In3GaP3Sb [Amm2], (010) surface, 16.7 Å film by HISS => calculated bandgap energy 1.05 eV
W2SeTe3 [P21/m], sheet, 1 layer by GW (G0W0 from PBEsol) => calculated bandgap energy 1.83 eV
HfTiS2Se2 [C2/m], sheet, 1 layer by SCAN+rVV10 => calculated bandgap energy 0.35 eV
HgTl4S2 [P-1], (100) surface, 15.5 Å film by HISS+SOC => calculated bandgap energy 1.59 eV
NbW2Si6 [I4/mmm], (110)-oriented surface, 6.8 Å film by r2SCAN => calculated bandgap energy 0.00 eV
ordered MnP0.5As0.5 [Pmn21], (100)-oriented surface, 9.7 Å film by PBEsol => calculated bandgap energy 0.00 eV
DyPd2In [Fm-3m] by PBEsol+U => calculated bandgap energy 0.00 eV
NiAs-type MgSe [P63/mmc] by HISS+SOC => calculated bandgap energy 3.70 eV; vs experiment: MgSe (zinc blende, F-43m): band gap = 4.05 eV (300 K)